HSE06 gives weberite-type La3TaO7 a theoretical Eg^dir of 5.13 eV and a theoretical energy gap including spin-orbit interaction of 5.00 eV. In experiments on La3TaO7 (Cmcm), the band gap is 4.6 eV (orthorhombic weberite).

r2SCAN gives NiGa2 [Pmm2] a compression modulus of 123 GPa.

r²SCAN+rVV10 predicts that Tm2OS2 [P21/c] has a formation enthalpy of -3.03 eV/atom.

rev-vdW-DF2 gives (C3AsN3F8)3(C3AsN3IF7) [P1] an average volume per atom of 14.1 Å³/atom.

r2SCAN predicts that YUO4 [R-3m] has a calculated density of 8.44 g/cc, an E_hull (compound itself excluded from the hull) of -25 meV atom⁻¹ and a cohesive energy (E_coh) of 7.28 eV/atom.

r²SCAN+D4 predicts that P2S7 [P-1] has a net magnetization of 0.00 μ_B/atom.

r2SCAN gives Ag2HfO3 [C2/m] a calculated density of 8.16 g/cc, an E_hull (compound itself excluded from the hull) of 44 meV atom⁻¹ and a cohesive energy (E_coh) of 5.37 eV/atom.

r2SCAN predicts that Ni4Zn3Sn [Pmmn] has a shear elastic modulus of 35 GPa and an E-modulus of 97 GPa.

r²SCAN+rVV10 gives RaHfTe3 [Pnma] a calculated density of 7.55 g/cc, an E_hull (compound itself excluded from the hull) of -7 meV atom⁻¹ and a cohesive energy (E_coh) of 4.56 eV/atom.

r2SCAN predicts that the (10-11) facet of IrPd8Au3Sb12 [P-31m] has an E_surf of 0.69 J/m^2.

HSE06 predicts that Cs2MgGe [Cmcm] has a theoretical Eg^dir of 0.49 eV and a theoretical energy gap including spin-orbit interaction of 0.49 eV.

r2SCAN gives the (110) facet of TiNbMo [I4mm] a work function Φ of 4.55 eV.

r2SCAN gives LiNi12In28 [Pm-3m] a calculated density of 8.34 g/cc, an E_hull (compound itself excluded from the hull) of 25 meV atom⁻¹, a cohesive energy (E_coh) of 3.21 eV/atom and a DOS at EF of 0.22 per eV per atom.

r²SCAN+U gives FeAl5B3As8O32(AsO4) [C2] (remark: the magnetic order is undecided) a maximum local magnetic moment of 3.86 μ_B, a magnetization of 0.09 T and an energy by which FM order is favored over the best competing order of 0.0 meV per magnetic atom.

r²SCAN+U predicts that NiAl4GeO9 [P-1] has a compression modulus of 244 GPa.

HSE06 predicts that CaScAl3O7 [P21/c] has a smallest HSE06 direct gap between the first and second conduction bands near the band edge (up to 5 eV) of 1.02 eV.

r²SCAN+rVV10 gives spinel Y2CdSe4 [Fd-3m] a compression modulus of 60 GPa.

r2SCAN predicts that the (10-10) facet of Mg3BeGa5 [P321] has an E_surf of 0.95 J/m^2.

r2SCAN gives MoGa2 [Fddd] a net magnetization of 0.00 μ_B/atom.

the study of adsorption in BEEF-vdW (on RPBE's structures) predicts that the (121) facet of Fe4Ga [I4/m] has a BEEF-vdW uncertainty in the adsorption energy of COOH of 0.21 eV, a BEEF-vdW error estimate for the adsorption energy of COOH relative to that of HCOO of 0.24 eV and a BEEF-vdW uncertainty in the adsorption energy of HCOO of 0.29 eV.

r2SCAN predicts that the (010) facet of Ta35MoN18 [Cm] has an E_surf of 3.02 J/m^2.

HSE06 gives Ag2BeGeS4 [Pmn21] a net magnetization of 0.00 μ_B/atom.

r2SCAN predicts that FeAlN2 [P3m1] has a maximum local magnetic moment of 3.31 μ_B, a magnetization of 0.00 T and an energy by which FM order is favored over the best competing order of -574 meV per magnetic atom.

r2SCAN gives Y2NH3 [I-42d] a theoretical energy gap of 2.22 eV.